| crystal | space group | system | theory | volume [Å³/atom] |
|---|---|---|---|---|
| V6Mo3MnCr2 | Cmmm | -1.2% uniaxial strain along [010] | DFT-PBEsol | 12.9 |
| Ge$_{4}$RuP$_{4}$ | P1 | +3% (001) biaxial strain | PET-MAD-S 1.6 (machine-learned potential) | 19.0 |